First-principles data

PdS2Br6 (#2) (lattice parameters set to PdSe2Br6 values) was studied in r2SCAN+D3(BJ) (remark: doubtful), where its hole effective mass (harmonic mean over directions) equals 1.706 m0.

Within GGA-PBEsol, Pt2NiAl3 (#69) is found to have a spectral reflectance at 589 nm of 63.14 %, a RI at 589 nm of 2.626, an extinction coefficient at 589 nm of 3.918, a RI at 193 nm of 1.070 and an extinction coefficient at 193 nm of 1.874.